Calculated properties

scalar-relativistic r²SCAN predicts that the isolated neutral Nb–Mo diatomic system (lowest electronic state found, relative to the separate atoms) (remark: not checked against measurements) has an interaction energy (0.7 Å apart) of 841.6 eV, an interaction energy (0.8 Å apart) of 509.4 eV, an interaction energy (0.9 Å apart) of 303.5 eV, an interaction energy (1 Å apart) of 179.6 eV, an interaction energy (1.1 Å apart) of 106.0 eV and an interaction energy (1.2 Å apart) of 61.73 eV.

rev-vdW-DF2 gives the reaction NH3* + Br* → NH2* + HBr* on Si-terminated C54-TiSi2(111) a N-H distance in the transition state (breaking bond) of 1.78 Å, a H-Br distance in the transition state (forming bond) of 1.51 Å, a magnitude of the transition state's imaginary frequency (rigid slab) of 195 cm-1, a net Bader charge on the adsorbate in the transition state of -0.73 e and a zero-point correction to the forward barrier of -0.16 eV.

DFT-r2SCAN gives wurtzite-type AlN with zinc substituted on 16.7% and zirconium on 16.7% of the cation sites ((0001) film at -3% biaxial strain, one quasi-random Al32Zn8Zr8N48 cell, single domain) (remark: not checked against measurements) an elastic constant C11 of 340 GPa, an elastic constant C12 of 165 GPa, an elastic constant C13 of 126 GPa, an elastic constant C33 of 336 GPa and an elastic constant C44 of 75 GPa.

rev-vdW-DF2 gives Al(CH$_3$)$_2$ on Al/Ni-terminated NiAl(110) with 7.5 preadsorbed Cl atoms/nm² (0.94 nm² cell) (remark: the layer rearranges into a higher form than its reference, and a lower one may exist) a net Bader charge on the adsorbate of 0.68 e, a work function change on adsorption of -0.09 eV and a highest harmonic wavenumber of the adsorbate of 3025 cm-1.

r²SCAN+rVV10 gives the ligand transfer F* + Al(CH3)3 → CH3* + AlF(CH3)2, which hands CH3 to a top Hf atom (originally bonded to 6 F) on HfF$_4$ (100) (1.52 nm² cell) a C-Hf distance at the transition state (a bond that the reaction forms) of 2.24 Å, a Al-F distance at the transition state (a bond that the reaction forms) of 1.77 Å, a Al-C distance at the transition state (a bond that the reaction breaks) of 2.74 Å, a F-Hf distance at the transition state (a bond that the reaction breaks) of 2.13 Å and a lower bound on the transition state's imaginary frequency of 66 cm-1.

RPBE on r²SCAN geometries gives P on Hf's site at the I2 stacking fault on (0001) in Hf (P63/mmc) (remark: not checked against measurements) a segregation energy (on the site nearest the fault plane, negative if bound) of -0.385 eV.

DFT-r2SCAN predicts that a hydroxyl's O at interstitial H (charge +1) in amorphous InGaZnO4 of low density (4.75 g/cm³) (remark: such values missed their lab check; a learned potential made the glass; some sites aren't minima in HSE06; some sites include a lasting rearrangement of the glass) has a size of the quadrupole coupling C_Q of ¹⁷O (mean over 32 sites) of 5.88 MHz, a size of the quadrupole coupling C_Q of ¹⁷O (lowest of 32 sites) of 3.62 MHz, a size of the quadrupole coupling C_Q of ¹⁷O (highest of 32 sites) of 7.84 MHz, a scatter (1σ) of the size of the quadrupole coupling C_Q of ¹⁷O (over 32 sites) of 1.09 MHz, a size of the quadrupole coupling C_Q of ¹⁷O (mean over the 4 sites where it's bonded to 1 Ga and 1 Zn) of 6.51 MHz and a size of the quadrupole coupling C_Q of ¹⁷O (mean over the 4 sites where it's bonded to 2 In) of 6.73 MHz.

LAK on r²SCAN geometries predicts that a Ga atom (bonded to 4 O and 1 H; to 4 O without the defect; 2.04 Å from the defect) at interstitial H (charge -1; as H on metal; nearest metals In at 1.8 Å, Ga at 2.0 Å, Ga at 2.6 Å, Zn at 2.8 Å and In at 3.4 Å) in amorphous InGaZnO_x (In/Ga/Zn molar ratio 5/1/3) (remark: such values missed their lab check; a learned potential made the glass; usually not the lowest form at this charge) has a quadrupole coupling C_Q of ⁷¹Ga of 14.2 MHz.

DFT-r2SCAN gives O migration by the interstitial mechanism in zinc-blende ZnS (F-43m) (path: the lowest for long-range travel, charge -2) (remark: not checked against measurements) a migration barrier at a hydrostatic volume change of -1.5% of 1.672 eV, a migration barrier at a hydrostatic volume change of +1.5% of 1.802 eV, a migration barrier at -2% biaxial strain in the (001) plane in the most favourable orientation of 1.628 eV, a migration barrier at -1% strain under uniaxial stress along [110] in the most favourable orientation of 1.665 eV and a migration barrier at +1% strain under uniaxial stress along [110] in the most favourable orientation of 1.711 eV.

optB88-vdW//rev-vdW-DF2 gives CH$_2$C on δ-Ni$_2$Si(100), Ni-terminated, in the b < a < c axis setting (remark: the same calculation in rev-vdW-DF2 missed its lab check) a formation energy (against CH4(g) and H2(g)) of 2.43 eV.

r²SCAN+rVV10//rev-vdW-DF2 gives Ir(CH$_2$CHCH$_2$)(CO)$_3$_ads + H_ads → Ir(CO)$_3$_ads + CH$_3$CHCH$_2$_ads over IrSi(011) with Si termination (cell axes b < a < c) (remark: this method puts whole depositions too far uphill) a reaction energy (each species adsorbed separately) of -0.86 eV.

r²SCAN+rVV10 predicts that an α-In2Se3-type monolayer of In2S3 (at +1% biaxial strain, in a form with sixfold metals and the middle anion moved along a lattice vector, on the polar form's lattice) (remark: not checked against measurements) has an energy relative to the polar form of 3.55 meV per 5-atom cell.

PBE0-D3(BJ)//ωB97X-D3(BJ) predicts that the gas-phase dissociative ionization e⁻ + SnH2(vinyl) → SnH2 + C2H3⁺ + 2 e⁻ (remark: not checked against measurements) has a thermochemical threshold energy at 0 K of 10.79 eV.

DFT-HSE06 predicts that interstitial K in α-Al2O3 (R-3c) has a distance from the K atom to its nearest neighbour, O (charge +1) of 2.17 Å and a distance from the K atom to its nearest neighbour, O (charge 0) of 2.22 Å.

rev-vdW-DF2//r²SCAN+rVV10 gives the reaction Ru(EtCp)2 → C14H17Ru* + H* (by C-H scission; Ru(EtCp)2 = bis(ethylcyclopentadienyl)ruthenium) at a full inhibitor layer of (dimethylamino)trimethylsilane (bound by SiMe3(NMe2) → SiC5H14N* + ½ H2; 2.0 per nm²) on clean Mo(110) (1.54 nm² cell) (remark: not checked against measurements; the inhibitors move aside, over an unknown barrier) a transition-state energy (relative to the separated reactants) of 0.81 eV, an activation barrier (from the adsorbed state) of 1.48 eV, a shift of the transition-state energy by the inhibitor (inhibited less uninhibited surface, each at its best site) of 3.51 eV and a reaction energy (from the separated reactants to the adsorbed products) of -0.15 eV.

DFT-r2SCAN predicts that MoSi$_2$ (molybdenum disilicide) (I4/mmm) (C11b structure, under a constant hydrostatic tension of 2 GPa, in tension along [001], other stresses relaxed, stress and strain counted from the hydrostatic state) (remark: past the first instability in r2SCAN) has a stiffness of the softest long-wavelength acoustic wave (at 10% tensile strain) of 90.1 GPa and a stiffness of the softest long-wavelength acoustic wave (at 15% tensile strain) of 37.0 GPa.